Computed values

HSE06 on r2SCAN geometries gives an O atom (bonded to 1 In and 2 Ga; 1.95 Å from the defect) at interstitial H (charge +1; as a hydroxyl; nearest metals Ga at 2.5 Å, In at 2.6 Å, Ga at 2.7 Å, In at 2.9 Å and Ga at 2.9 Å) in amorphous 2:3:1 indium-gallium-zinc oxide (remark: such values missed their lab check; a learned potential made the glass) a NQCC C_Q for ¹⁷O of -5.12 MHz. ωB97M-V//ωB97X-D3(BJ) predicts that the gas-phase proton-transfer reaction W(NH2)2Br3 + NH3 → W(NH2)3Br2 + HBr (remark: this method missed its lab check on transition metals' reaction enthalpies; strong spin-orbit coupling is left out) has a ΔH_rxn at 298 K of 22.2 kJ mol⁻¹, a Gibbs free energy of reaction at 100 °C and 1 bar of 23.3 kJ mol⁻¹, a Gibbs free energy of reaction at 200 °C and 1 bar of 23.0 kJ mol⁻¹, a Gibbs free energy of reaction at 300 °C and 1 bar of 22.4 kJ mol⁻¹ and a Gibbs free energy of reaction at 400 °C and 1 bar of 21.7 kJ mol⁻¹. harmonic transition-state theory on RPBE//rev-vdW-DF2 predicts that the reaction MoCl5* → MoCl4* + Cl* on Mo(321) precovered with 16.2 B per nm² (1.11 nm² cell) (remark: the search may have missed a lower arrangement of the layer; may be too fast, as any rise to the separated fragments isn't counted) has a log₁₀ of the surface reaction probability per collision from the gas phase at 300 °C of 0.0. ωB97M-V//r2SCAN+rVV10 gives the ligand transfer F* + AlCl(CH3)2 → CH3* + AlFCl(CH3), which hands CH3 to a top Sc atom (originally bonded to 6 F) on ScF3 (100) facet at its site of sixfold coordination (1.62 nm² cell) (remark: r2SCAN+rVV10 missed its lab check on barriers; a higher saddle may lie on the way) an activation energy referenced to the starting configuration of the path of 0.65 eV, an ETS relative to the separated reactants of -1.67 eV and a reverse barrier (from the adsorbed state) of 0.69 eV. r2SCAN+rVV10 predicts that a surface Cu atom (bonded to 9 Cu, and to Cl of the adsorbate; 0.1 Å above the adsorbate-free surface's top heavy atom) beside intact adsorbed CH3Cl on adsorbate-free Cu(111) (coverage 1.14 per nm²) has a length of the shortest copper–copper bond of 2.54 Å, a maximum bond distance r_max(Cu–Cu) of 2.55 Å and a distance from surface Cu to the bonded Cl atom of the adsorbate of 2.52 Å. r2SCAN on HSE06 geometries predicts that a substitutional iron impurity (Fe_Ge) in Ge (at the measured lattice, charge -2, spin 2, about D2d symmetry) has a N↑ − N↓ summed over all Fe atoms of 3.34 electrons and a N↑ − N↓ summed over all Ge atoms of 0.66 electrons. r2SCAN predicts that a Ga atom (bonded to 4 O at 1.83 to 1.86 Å) in amorphous 1:3:6 indium-gallium-zinc oxide (defect-free, quenched sample 8) (remark: such values missed their lab check; a learned potential made the glass) has a ⁷¹Ga QCC (C_Q) of -7.1 MHz and an electric field gradient asymmetry parameter of 0.85. r2SCAN+rVV10//rev-vdW-DF2 gives the surface step CHC(O)CHCC* + O* → CCCHC(C)O* + OH* on the (100) face of rhodium (remark: the same calculation in rev-vdW-DF2 missed its lab check) a reaction barrier referenced to the separately adsorbed reactants of 1.03 eV. r2SCAN on r2SCAN+rVV10 geometries predicts that a C atom (in C2H5; bonded to 2 H and C, and to Ga of the surface) of reacted GaEt3 (split into C4H10Ga (on O) and C2H5 (on Ga)) on clean β-Ga2O3(010) surface (coverage 0.73 per nm²) (remark: the surface is metastable, as it has a lower form; other products may be lower) has a net Bader charge of the carbon atom in the ground state of -0.39 e, a Bader charge on core-ionised C, counting the hole's positive charge of -1.19 e and a Bader electrons gained by the adsorbate upon core-hole creation (overestimates the charge transfer) of 0.40. harmonic transition-state theory on rev-vdW-DF2 gives the reaction Ru(CH3NC(CH3)NCH2)(Me-amd)(CO)2* → Ru(Me-amd)(CO)2* + CH3NC(CH3)NCH2* on Al/Ru-terminated RuAl(110) (Me-amd: N,N'-dimethylacetamidinate) (remark: this method missed its lab check on barriers; the barrier may be far too high, as the path may not begin at the reactant's lowest pose) a log10 k_fwd (s⁻¹) at 200 °C of 3.4, a log10 k_fwd (s⁻¹) at 300 °C of 5.1, a log10 k_fwd (s⁻¹) at 400 °C of 6.3 and a log10(k_rev/s⁻¹) at 300 °C, per site at unit coverages of 0.2. LC-ωPBE-D3(BJ)/SMD//B3LYP-D4 predicts that the reaction of S(O)2(OH)(OOH) with SiH2(OH)(SiH3) in water to give H2SO4 and SiH2(OH)(OSiH3) (undissociated molecules at 1 mol/L in pure water, no explicit solvent) (remark: checked against only a few measurements) has a Gibbs free energy of reaction at 25 °C of -550.5 kJ mol⁻¹. HSE06 ΔSCF on r2SCAN geometries gives a hydroxyl's O at interstitial H (charge +1) in amorphous In-Ga-Zn oxide (In:Ga:Zn = 2:1:3) (remark: a learned potential made the glass; some sites include a lasting rearrangement of the glass) a 1σ width of the O 1s core-level shift (CLS) distribution for 29 sites of 0.39 eV. LC-ωPBE-D3(BJ)/SMD//B3LYP-D4 gives the water-induced splitting of the Si–N linkage of SiF3-NHSiH3 (a molecular model of silicon nitride) in aqueous media (6 further explicit waters, in pure water, associative path) (remark: this method missed its lab check; in ωB97M-V/SMD it lies below a neighboring minimum, so is no barrier from that side; the vibrations don't confirm a saddle) a G(TS1) − G(separated reactants) for Si–O bond formation with H transfer at 25 °C of 25.6 kJ mol⁻¹. PBEsol gives perovskite BaTiO3 with 1 Ca for Ti and 1 O vacancy in 8 formula units (lowest arrangement found, stress-free, space group P1, pseudocubic axes a ≤ b ≤ c, single domain at 0 K and fixed strain) (remark: the same calculation in r2SCAN+rVV10 missed its lab check; a very soft mode makes the permittivity uncertain along one axis; functionals give different space groups; the cell is polar, so this may be a frozen ferroelectric's response) a largest principal static dielectric constant of 216. r2SCAN+rVV10 predicts that the reaction O-H* + O-TaCl4* → (O)2TaCl3* + HCl (later ligand exchange; following O-H* + TaCl5 → O-TaCl4* + HCl; the grafted Ta is bonded to one O and two OH of the surface) on hydroxylated α-Al2O3 substrate, (0001) face, bridging OH site density 15.3 nm⁻² (1.37 nm² cell) has a R(H-Cl) in the transition-state geometry, new bond of 1.44 Å, a R(O-H) in the transition-state geometry, bond broken of 1.32 Å, a R(Ta-Cl) in the transition-state geometry, bond broken of 3.39 Å and a lower bound on the imaginary frequency of the transition state of 79 cm-1. PBE0-D3(BJ)//ωB97X-D3(BJ) predicts that gaseous Ti(SiH3)(NMe2)3 (name: tris(dimethylamido)(silyl)titanium) (remark: not checked against measurements) has an ionisation energy (vertical) of 7.72 eV, an adiabatic ionization potential with rearrangement of the cation of 5.99 eV, an adiabatic EA of 0.81 eV and an anion VDE of 1.38 eV. ωB97M-V//ωB97X-D3(BJ) gives the encounter complex of the gas-phase protolysis MoOF4 + (CH3)3CNH2 → MoO((CH3)3CNH)F3 + HF (singlet) (remark: not checked against measurements) a H − H(separated reactants) at 298 K of -104.6 kJ mol⁻¹. LAK on r2SCAN geometries gives an O atom (of a hydroxyl; neighbours In at 2.11 Å (which has 5 O), Ga at 2.15 Å (5 O), In at 2.33 Å (6 O); H at 0.982 Å; 0.98 Å from the defect) at interstitial H (charge -1; as a hydroxyl; nearest metals Ga at 2.4 Å, Ga at 2.5 Å, In at 2.6 Å, In at 2.9 Å and Ga at 3.3 Å) in amorphous 3:2:1 indium-gallium-zinc oxide (remark: such values missed their lab check; a learned potential made the glass; metals trap two of the electrons, and in HSE06 such forms are almost never as stable as charge +1) a NQCC C_Q for ¹⁷O of -6.07 MHz and an electric field gradient asymmetry parameter of 0.54. r2SCAN gives the vacancy–hydrogen complex (V_Ge–H_i) in alpha-quartz GeO2 (charge 0, C1 symmetry, local vibrational mode: the 4th highest of 4, mostly of atoms other than the defect's H and O, in a phonon gap) a kinetic energy fraction of the mode localized on a Ge neighbor at 1.83 Å from the defect O of 0.31, a fractional contribution to the mode kinetic energy from a Ge atom in the neighbourhood of the defect of 0.15, a fractional contribution of a nearby oxygen atom to the kinetic energy of the mode (greater of 2 such contributions) of 0.13, a fraction of the mode's kinetic energy on a nearby O atom (smaller contribution of 2 such atoms) of 0.07 and a proportion of the vibrational mode's kinetic energy localised on the oxygen of the defect of 0.03. TASK predicts that a regular O atom (as a self-trapping site) near the interface of amorphous Al2O3 on amorphous InGa3Zn2O8 (1.9 Å into the amorphous Al2O3 from interface 2, at a site bonded to 2 Al) (remark: one site in one model; the same calculation in HSE06 missed its lab check) has a U_eff (q = +1) of 0.46 eV. r2SCAN+rVV10 predicts that a gain peak (mostly the O-H stretch of weakly hydrogen-bonded OH bonded to Hf and Si) in the infrared difference spectrum (after less before, reacting groups only, field normal to the surface, 20 cm-1 line width) of the step O-H* + O-Hf(OMe)3* → (O)2Hf(OMe)2* + MeOH (earlier: Hf(OMe)4 monomer binds at O-H and loses OMe as MeOH) on amorphous SiO2 surface with 4.1 OH groups per nm² (1.5 nm² cell) (remark: not checked against measurements; one small patch, and a learned potential made the glass; the product may have lower forms) has an increase in IIR per cell, reported as one line of the same peak amplitude of 23 km/mol. r2SCAN predicts that cerium-doped rutile GeO2 (P42/mnm), 4.17% Ge-site substitution, 1.5×10²¹ cm⁻³ (periodic array of neutral dopants, at the undoped r2SCAN lattice, site symmetry mmm, no spin-orbit coupling) (remark: not checked against measurements; another form is close in energy, and other methods may prefer it) has a mean energy of the Ce f level in the conduction band (above the valence band edge) of 3.12 eV, a bottom of the Ce f level in the conduction band (above the valence band edge) of 2.83 eV, a top of the Ce f level in the conduction band (above the valence band edge) of 3.59 eV, a filling of the Ce f level in the conduction band of 0.0 % and a share on Ce of the Ce f level in the conduction band of 91 %. r2SCAN ΔSCF on HSE06 geometries predicts that an O atom (bonded to 1 Si at 1.68 Å and 2 Al at 1.89 to 1.91 Å; 2.6 Å from the defect's centre; 0.2 Å into the amorphous SiO2 from the interface) at an O vacancy with added H (charge +1; 1.1 Å into the amorphous Al2O3 from the interface) in a stack of amorphous Al2O3 on amorphous SiO2 (remark: atoms' shifts narrowly missed their lab check; one small model of the interface; includes this model's interface dipole) has an O 1s core-electron binding energy shift (ΔCEBE), zeroed at the interior average of the amorphous Al2O3 film without the defect of 1.32 eV. PBE0-D3(BJ)/SMD//B3LYP-D4 gives the aqueous SiF3-CH2CH2SiH3 + HF reaction (Si-C cleavage, SiC or SiCO cluster model) (3 further explicit waters, etchant at 1 mol/L, associative path) (remark: this method missed its lab check; the change with temperature is unreliable) a log10 of the per-bond transition state theory rate in s⁻¹ at 80 °C in 1 M etchant of -8.4.